First-principles data

Ru$_2$NbSn [I4/mmm]; r2SCAN; electrons per atom (filled shells, Ru 4d): 7.5; band centre from the Fermi level (filled shells, Ru 4d): -2.78 eV; electrons per atom (filled shells, Nb 4d): 4.0; band centre from the Fermi level (filled shells, Nb 4d): -3.44 eV; electrons per atom (filled shells, Sn 5s): 1.2; band centre from the Fermi level (filled shells, Sn 5s): -9.13 eV